First-principles data

| Crystal | Symmetry | Case | Functional | Result |
|---|---|---|---|---|
| intermetallic Pd₂SnBi₂ | P2₁/m, No. 11 | - | r2SCAN+rVV10 | ρ 10.95 g/cm^3; energy above the convex hull of competing phases 26 meV per atom; cohesion energy 3.81 eV atom⁻¹; electronic density of states at the Fermi level N(EF) 0.42 per eV per atom |
| MnBi2 | P-3m1 | - | r2SCAN+rVV10 | ΔHf 0.13 eV atom⁻¹ |
| BeAl₂O₄ (beryllium aluminum oxide) | Pnma, No. 62 | (100) facet | r2SCAN meta-GGA | surface energy γ 2.20 J/m^2 |
| Cr₇N (chromium nitride) | P4/nmm, No. 129 | - | r2SCAN meta-GGA | maximum atomic magnetic moment μ_max 2.53 μ_B; μ0M 0.00 T; magnitude of the spin polarisation P at the Fermi energy 0.00 % |
| RhSbS3 | Pnma | - | HSE06 hybrid DFT | computed band gap 1.15 eV |
| CoSbO₃ | Pca2₁, No. 29 | - | r2SCAN+U+rVV10 | volume 12.2 Å^3/atom |
| MnCrN₂ (manganese chromium nitride) | P4/mmm, No. 123 | - | r2SCAN meta-GGA | magnetization M 0.00 μB per atom |
| Mn3MoN4 | P4/mmm | - | r2SCAN meta-GGA | ΔHf -0.36 eV atom⁻¹ |
| intermetallic HfMnSn₂ | Cm, No. 8 | - | r2SCAN meta-GGA | volume 20.5 Å^3/atom |
| KMnCoGa₂P | P4/nmm, No. 129 | - | r2SCAN meta-GGA | volume 20.6 Å^3/atom |
| AuBO2 | P21/c | - | r2SCAN meta-GGA | ΔHf -1.53 eV atom⁻¹ |
| WFe4SiB2 | I4/mcm | (101) surface | r2SCAN meta-GGA | work function 4.55 eV |